transition-state theory on rev-vdW-DF2//r²SCAN+rVV10 gives MoOCl4 adsorbed on bare NiSi(010) slab cut from the Pnma cell with b as its shortest edge (1.13 nm² surface unit cell, gas-phase pressure of 10 Pa) (remark: not checked against measurements; the slab has a lower form) a log10(equilibrium coverage) of the molecularly adsorbed species at 250 °C, as a fraction of sites and with reactions neglected of 0.0. ωB97M-V/SMD//B3LYP-D4 predicts that the aqueous reaction SiF₂NH(SiH₂NH)₂ (ring cluster model of silicon nitride) + H₃O⁺ with acid hydrolysis of the Si–N bond at SiF₂-NH (3 additional explicit water molecules, 1 M etchant, associative mechanism) (remark: this method missed its lab check) has a ΔG(separated reactants → adduct Int4) at 25 °C of 32.0 kJ mol⁻¹, a ΔG(INT5, adduct) at 25 °C relative to separated reactants of 16.2 kJ mol⁻¹, a Gibbs energy of the fifth transition state relative to the separated reactants (Si-O forms, 25 °C) of 27.2 kJ/mol, a relative Gibbs energy of adduct IM6 at 25 °C (separated reactants = 0) of -27.8 kJ mol⁻¹, a Gibbs free energy of intermediate 7 (adduct) relative to the separated reactants at 25 °C of 3.6 kJ mol⁻¹ and a Gibbs energy of the seventh transition state relative to the separated reactants (Si-N breaks, 25 °C) of 21.4 kJ/mol.